DFT results

* TiNb2CN2 (space group I4/mmm, #139): r2SCAN meta-GGA density of states within about 0.2 eV of the Fermi level 0.332 states/eV per atom
* CaLaS2 (space group P4/mmm, #123): HSE06 hybrid DFT density of states within about 0.2 eV of the Fermi level 0.271 states/eV per atom, mean Fermi velocity 8.724 10⁵ m/s
* Ti2Se3 (space group R-3c), -0.5% biaxial strain in the (0001) plane: BLYP density of states within about 0.2 eV of the Fermi level 0.786 states/eV per atom
* LaTiNi2Zn (space group I-4m2, #119): r2SCAN+rVV10 density of states within about 0.2 eV of the Fermi level 1.106 states/eV per atom
* Sr2Co2GaGe (space group P4mm, #99): r2SCAN-L (remark: doubtful: it relaxed to a cell whose proportions differ from the given one's by over 8%) density of states within about 0.2 eV of the Fermi level 0.757 states/eV per atom
* GeSi8C (space group R3m, #160): r2SCAN+rVV10 density of states within about 0.2 eV of the Fermi level 0.048 states/eV per atom
* Cd4SnTe5 (space group I4/mmm): HSE06 hybrid DFT density of states within about 0.2 eV of the Fermi level 0.195 states/eV per atom
* Sc3Zn2Ge (space group P-3m1): WC density of states within about 0.2 eV of the Fermi level 0.609 states/eV per atom
* TaRu3Ge2 (space group P4/mmm, #123), under uniaxial strain of +1.6% in the [001] direction, other dimensions fixed: r2SCAN meta-GGA density of states within about 0.2 eV of the Fermi level 0.587 states/eV per atom, uniaxial stress, positive in tension 5.512 GPa
* NiCuAl (space group Imma, #74), at the lattice parameters of TiCuAl: SOGGA density of states within about 0.2 eV of the Fermi level 0.560 states/eV per atom
* Sc2Ge (space group P-3m1, #164): HISS density of states within about 0.2 eV of the Fermi level 0.512 states/eV per atom, mean Fermi velocity 2.424 10⁵ m/s
* BaLaPd2Sb2 (space group P-3m1, #164): r2SCAN meta-GGA density of states within about 0.2 eV of the Fermi level 0.297 states/eV per atom, Drude plasma energy (mean over directions) 3.249 eV, Drude plasma energy (in the basal plane) 3.966 eV, Drude plasma energy (along c) 0.455 eV, resistivity times mean free path, ρλ (mean over directions) 31.15 10⁻¹⁶ Ω m², resistivity times mean free path, ρλ (in the basal plane) 20.91 10⁻¹⁶ Ω m²
* La2NiSi (space group R3m): r2SCAN meta-GGA density of states within about 0.2 eV of the Fermi level 0.688 states/eV per atom, mean Fermi velocity 2.841 10⁵ m/s, Drude plasma energy (mean over directions) 2.391 eV, Drude plasma energy (in the basal plane) 2.452 eV, resistivity times mean free path, ρλ (mean over directions) 27.99 10⁻¹⁶ Ω m², resistivity times mean free path, ρλ (in the basal plane) 25.62 10⁻¹⁶ Ω m²
* TiNbO4 (space group I-4m2, #119), ε_[001] = -1%, uniaxial: r2SCAN meta-GGA density of states within about 0.2 eV of the Fermi level 0.412 states/eV per atom, spin polarisation near the Fermi level 74.55 %, largest spin moment on one atom 0.432 μB, energy relative to the unstrained cell 0.415 meV/atom, uniaxial stress, positive in tension -1.151 GPa
* Mo5PtAl2 (space group P-4m2), on the lattice of Mo5CuAl2: HISS density of states within about 0.2 eV of the Fermi level 0.514 states/eV per atom
* RuIr (space group P-6m2, #187): LAK density of states within about 0.2 eV of the Fermi level 0.912 states/eV per atom, mean Fermi velocity 5.465 10⁵ m/s, Drude plasma energy (mean over directions) 8.009 eV, Drude plasma energy (in the basal plane) 8.043 eV, Drude plasma energy (along c) 7.939 eV, resistivity times mean free path, ρλ (mean over directions) 5.088 10⁻¹⁶ Ω m²
* Cu3In4 (space group Cmmm): r2SCAN meta-GGA density of states within about 0.2 eV of the Fermi level 0.303 states/eV per atom
* VIr2Rh (space group P4/mmm, #123), -1% (110) biaxial strain: BEEF-vdW density of states within about 0.2 eV of the Fermi level 0.566 states/eV per atom, mean Fermi velocity 4.760 10⁵ m/s, energy relative to the unstrained cell 5.844 meV/atom, mean in-plane stress, positive in tension -6.619 GPa
* LaCu (space group Pnma, #62): DFT (PBEsol) density of states within about 0.2 eV of the Fermi level 0.723 states/eV per atom, shear modulus (Hill average) 14.64 GPa, Young's modulus (Hill average) 40.31 GPa, Poisson's ratio (Hill average) 0.377, longitudinal speed of sound in a polycrystal 3.218 km/s, transverse speed of sound in a polycrystal 1.430 km/s
* Co3Ag2Ru3 (space group P3m1, #156), at the lattice parameters of Co3Ag2Cu3: r2SCAN meta-GGA density of states within about 0.2 eV of the Fermi level 0.835 states/eV per atom, spin polarisation near the Fermi level 0.25 %, largest spin moment on one atom 2.047 μB
* W5Ti3 (space group Pm, #6): PBEsol+SOC density of states within about 0.2 eV of the Fermi level 0.969 states/eV per atom
* HfTe4 (space group P4/mcc, #124): DFT-LDA density of states within about 0.2 eV of the Fermi level 0.280 states/eV per atom
* LaCuAl3 (space group I4mm, #107): optB88-vdW density of states within about 0.2 eV of the Fermi level 0.296 states/eV per atom
* TaCu5Al4 (space group P4/mmm, #123), at the lattice parameters of TaRu5Al4: HSE06 hybrid DFT density of states within about 0.2 eV of the Fermi level 0.212 states/eV per atom
* Zr6AlC (space group R-3), on the lattice of Zr6AlO: r2SCAN+D3(BJ) density of states within about 0.2 eV of the Fermi level 0.911 states/eV per atom
* ZrTiRu2N4 (space group Pmmm): MVS density of states within about 0.2 eV of the Fermi level 0.560 states/eV per atom, spin polarisation near the Fermi level -52.20 %, largest spin moment on one atom 0.604 μB
* V2TaSn (space group Cmcm, #63), -1.5% (001) biaxial strain: r2SCAN meta-GGA density of states within about 0.2 eV of the Fermi level 0.800 states/eV per atom, energy relative to the unstrained cell 7.401 meV/atom, mean in-plane stress, positive in tension -4.797 GPa
* ScTiMn4 (space group F-43m, #216): DFT (PBEsol) density of states within about 0.2 eV of the Fermi level 1.241 states/eV per atom, spin polarisation near the Fermi level 33.97 %, shear modulus (Hill average) 44.04 GPa, Young's modulus (Hill average) 123.2 GPa, elastic constant C11 252.2 GPa, elastic constant C12 178.4 GPa
* LaZrPd2 (space group P4/mmm, #123): DFT-LDA density of states within about 0.2 eV of the Fermi level 1.034 states/eV per atom
* Sn2CuIn (space group P4/mmm, #123): r2SCAN-L density of states within about 0.2 eV of the Fermi level 0.430 states/eV per atom
* GeSiC (space group P3m1, #156), ε_[0001] = -3%, uniaxial: HSE06 hybrid DFT density of states within about 0.2 eV of the Fermi level 0.132 states/eV per atom, uniaxial stress, positive in tension -9.822 GPa
* Al4AuCu (space group I422, #97): HSE06 hybrid DFT (remark: doubtful) density of states within about 0.2 eV of the Fermi level 0.238 states/eV per atom